First-principles data

Q: What does r2SCAN give for ZrVF6 (Fm-3m)?
A: The largest local moment is 2.22 μ_B, the magnetisation μ_0M is 0.00 T and the E(lowest non-FM order) − E(FM) is -6 meV per magnetic atom.

Q: What does r2SCAN give for ScRh2Sn2 (Pmmn)?
A: The E_f is -0.77 eV atom⁻¹.

Task: estimate the r2SCAN result for the (331) surface of Heusler Co2FeGe (Fm-3m).
Answer: γ_surf 2.23 J/m²

Task: estimate the PBEsol result for VCrGeC (P-3m1).
Answer: E_f -0.36 eV atom⁻¹

Task: estimate the the RPA on formation and cohesion (on r²SCAN's orbitals) result for orthorhombic Ba2InGaO5 (Imma).
Answer: cohesive energy E_coh from ACFDT-RPA 4.86 eV atom⁻¹

Task: estimate the r2SCAN result for CoTi2S4 (C2/m).
Answer: K_0 83 GPa

Task: estimate the r²SCAN+rVV10 result for monoclinic InSbTe3 (P2_1/m).
Answer: E_f -0.26 eV atom⁻¹

Q: What does HSE06 give for Zn4O3S (I-42m)?
A: The computed direct gap E_g^dir is 2.35 eV.

Q: What does r²SCAN+DMFT at 600 K with a fixed double counting, paramagnetic give for hexagonal YMn6Ge6 (P6/mmm)?
A: The DMFT-calculated electronic gap of the paramagnet is 0.0 eV, the largest DMFT instantaneous local moment m_inst along the spin quantisation axis is 2.56 μ_B and the maximum single-axis long-lived local moment of the paramagnetic phase from DMFT is 1.80 μ_B.

Task: estimate the r2SCAN result for MAB phase Mn2AlB2 (Cmmm).
Answer: E_f -0.40 eV atom⁻¹

Measurements on GeTe (R3m) find a cohesive energy of 589 kJ/mol (heats of formation).
Q: What does AFQMC on cohesion (with the RPA's size correction) give for alpha-GeTe (R3m)?
A: The E_coh (AFQMC) is 3.185 eV atom⁻¹ and the relative correlation contribution to the cohesive energy is 65 %.

Task: estimate the r²SCAN+U result for orthorhombic Y2Cu2O5 (Pnma).
Answer: computed energy gap 1.24 eV

Task: estimate the r2SCAN result for orthorhombic MnCuGa (Imma).
Answer: volume 13.8 A^3/atom

Task: estimate the HSE06 result for trigonal SbSe (P-3m1).
Answer: computed energy gap 0.00 eV

Q: What does r2SCAN give for orthorhombic CuCdVO4 (Cmcm)?
A: The K_0 is 116 GPa.

Task: estimate the r2SCAN result for tetragonal Mn2Ga3 (P4/m).
Answer: K_0 90 GPa